According to Stillinger-Weber (force field), Cd₄Hg₂S₅Te in No. 156 has a second-order elastic constant C44 of 27.88 GPa, a polycrystalline Poisson's ratio ν (Hill average) of 0.282, a longitudinal sound velocity vl (polycrystalline) of 4.078 km/s, a polycrystalline transverse sound velocity of 2.248 km/s and a Debye temperature (elastic) of 251.2 K.

At the DFT-PBEsol level, MgIr₆Ga₆ in No. 191 (at 4 GPa) shows a density of states within about 0.4 eV of the Fermi energy of 0.615 states/eV per atom.